Calculated properties

r2SCAN+rVV10 gives rutile TiO2 with 1 Ti replaced by Pb and 1 oxygen vacancy in a supercell of 16 formula units (lowest arrangement found, stress-free, space group Cm, the ideal rutile cell's axes a ≤ b) (remark: not checked against measurements; the rutile cell is partly reconstructed; the rutile cell can't hold a distortion that may lower it; the cell is polar, so this may be a frozen ferroelectric's response; undoped rutile TiO2 comes out much too soft; includes local shifts around the defects) an ionic polarisation (point-charge model, formal valences) of 10.2 μC/cm².

r2SCAN+rVV10 predicts that tetragonal (P42/nmc) Hf0.25Zr0.75O2 with uncompensated vacancies on 4.69% of the O sites (stress-free, one quasi-random Zr24Hf8O61 cell) (remark: not checked against measurements) has an ε_∞ (mean) of 5.79.

r2SCAN-D4//ωB97X-D3(BJ) predicts that the gas-phase dissociative electron attachment e⁻ + Ti(NEtMe) → Ti⁻ + NEtMe (remark: not checked against measurements; a ground state's spin is unsure) has a thermodynamic threshold energy at 0 K of 2.63 eV.

harmonic transition-state theory on r2SCAN+rVV10//rev-vdW-DF2 gives the reaction NiCp2* → Ni(Cp)* + (Cp)* on Ni/Si-terminated NiSi(111) (remark: the same calculation in rev-vdW-DF2 missed its lab check on barriers; the saddle has no imaginary mode on a rigid slab; the saddle is mainly another motion than the bond's breaking) a log10 of the forward rate coefficient in s⁻¹ at 200 °C of -2.2, a log10 of the forward rate coefficient in s⁻¹ at 300 °C of 0.5, a log10 of the forward rate coefficient in s⁻¹ at 400 °C of 2.4, a log10 of the backward rate constant in site⁻¹ s⁻¹ at 300 °C and unit coverages of -24.5 and a reactive sticking coefficient at 300 °C (log10) of -3.3.

RPBE on r2SCAN+rVV10 geometries gives (001)-oriented polar orthorhombic Hf0.5Zr0.5O2 (space group Pca2_1) between short-circuited (111)-oriented platinum electrodes (8 cation planes thick, ordered alloy, fcc Pt strained to fit the film, abrupt single-domain model, polarization counted from cubic fluorite, polarized from bottom to top, with one O moved from the film's outermost layer into the electrode at the top interface, one per 53 Å², neutral cell) (remark: not checked against measurements; the electrode is strained by up to 5.7%; an unfinished lab check has two electrodes in the wrong order) an energy to transfer that O atom into the electrode of 3.75 eV.

optB88-vdW//rev-vdW-DF2 gives the reaction cyclo[CH2CH2CHCHCH]* → CpH* + H* on N-terminated ε-TaN(10-11) (remark: the same calculation in rev-vdW-DF2 missed its lab check; the barrier may be too low, as DFT didn't follow the whole path) an E_a from the adsorbed reactant of 0.81 eV.

r2SCAN+rVV10 predicts that Hf0.5Zr0.5O2 (polar orthorhombic, No. 29) doped with La and Ta on 12.5% and 12.5% of the cation sites respectively (stress-free, one quasi-random Hf12Zr12La4Ta4O64 cell, single domain, axis 1 the long one and 3 along the polarization as counted from fluorite) (remark: not checked against measurements; the polar phase is strongly distorted) has an elastic constant C11 of 183 GPa, an elastic constant C22 of 342 GPa, an elastic constant C33 of 335 GPa, an elastic constant C23 of 126 GPa, an elastic constant C13 of 63 GPa and an elastic constant C12 of 82 GPa.

rev-vdW-DF2 gives the reaction AlH2(hfac)* → AlH(hfac)* + H* on Al-terminated θ-CuAl2(001) (hfac: hexafluoroacetylacetonate) (remark: this method puts whole depositions too far uphill) a reaction energy with each species adsorbed separately of 0.00 eV.

a collision-limit estimate on ωB97M-V//PBE0-D3(BJ) gives the gas-phase reaction TiCp2Cl2 → TiCpCl2 + Cp (remark: not checked against measurements; unsure, as CCSD(T) disagrees) a log10 of an upper bound on the high-pressure rate constant in s⁻¹ at 200 °C of -1.9, a log10 of an upper bound on the high-pressure rate constant in s⁻¹ at 300 °C of 2.1 and a log10 of an upper bound on the high-pressure rate constant in s⁻¹ at 400 °C of 4.9.

harmonic transition-state theory on optB88-vdW//rev-vdW-DF2 gives the reaction Ru(EtCp)* → Ru* + (EtCp)* on Ru/Si-terminated CsCl-type RuSi(110) (remark: the same calculation in rev-vdW-DF2 missed its lab check on barriers) a log10 of the forward rate coefficient in s⁻¹ at 200 °C of -10.8, a log10 of the forward rate coefficient in s⁻¹ at 300 °C of -6.7, a log10 of the forward rate coefficient in s⁻¹ at 400 °C of -3.8 and a log10 of the backward rate constant in site⁻¹ s⁻¹ at 300 °C and unit coverages of 8.9.

LC-ωPBE-D3(BJ)/SMD//B3LYP-D4 predicts that Si-H bond cleavage in SiH(SiH3)2-H (Si cluster model) by aqueous HCl (3 further explicit waters, etchant at 1 mol/L, its parts already together, direct path with no adduct) (remark: this method missed its lab check) has a ΔG(separated reactants → reactant complex) at 25 °C of 28.2 kJ/mol, a Gibbs free energy of activation for Si–Cl bond formation, Si–H bond cleavage and 2 H transfers at 25 °C relative to the separated reactants of 105.3 kJ/mol and a product-complex free energy at 25 °C, referenced to the free reactants of -14.2 kJ/mol.

DFT (r2SCAN) predicts that a-Ga2O3:O_i (charge 0, as a peroxide ion, with O bonded to Ga at 1.97 Å, Ga at 2.01 Å, and O bonded to Ga at 1.88 Å, Ga at 2.12 Å) (remark: a learned potential made the glass) has an O–O bond length of 1.470 Å, a highest harmonic frequency from a partial Hessian of the defect atoms only of 910 cm^-1 and an average net Bader charge on that O of -0.72 e.

r2SCAN on r2SCAN+rVV10 geometries predicts that a surface Ga atom (bonded to 3 O, and to O of the adsorbate; 1.3 Å below the adsorbate-free surface's top heavy atom) beside intact adsorbed O3 on OH-terminated amorphous InGaZnO4 (6.9 OH nm⁻²) (coverage 0.86 per nm²) (remark: one small patch, and a learned potential made the glass; the surface is metastable, as it has a lower form; a bond of the surface opens) has a Bader atomic charge q(Ga) in the electronic ground state of 1.88 e and a Bader charge on core-ionised Ga, counting the hole's positive charge of 2.26 e.

DFT (r2SCAN) gives a Ga atom (bonded to 4 O; 3.24 Å from the defect) at interstitial H (charge +1; as a hydroxyl; nearest metals Zn at 2.5 Å, In at 2.6 Å, In at 2.9 Å, In at 3.1 Å and Ga at 3.2 Å) in amorphous In-Ga-Zn oxide (In:Ga:Zn = 4:2:3) (remark: not checked against measurements; a learned potential made the glass; without the cell's charged background, about 0.2 eV higher per unit of positive charge; with the core hole its sign may differ) a ΔE_B(Ga 1s, initial state) with respect to the pristine-film Ga average of 0.21 eV and an initial-state ΔBE(Ga 1s) vs. the same atom without the defect of 0.11 eV.

LDA on r2SCAN+rVV10 geometries predicts that a shorted capacitor of polar (Pca21) Hf0.5Zr0.5O2 (001) between Cu(001) electrodes (8 cation planes thick, ordered alloy, fcc Cu strained to fit the film, abrupt single-domain model, polarization counted from cubic fluorite) (remark: the same calculation in HSE06 missed its lab check) has an n-type Schottky barrier with polarisation pointing away from the interface of 1.59 eV, an electron barrier height for polarization directed toward the interface of 1.63 eV, a hole barrier height for polarization directed away from the interface of 2.39 eV and a hole barrier Φ_h at the interface with positive bound polarization charge of 2.35 eV.

DFT (r2SCAN) predicts that Y_Al in monoclinic ordered Sc0.125Al0.875N (space group No. 8) (an ordered alloy, on the 2a site with 4 N neighbours at a mean 1.91 Å) has a closest yttrium–nitrogen distance, charge state 0 of 2.18 Å and an Y dopant offset from the lattice site at q = 0 of 0.06 Å.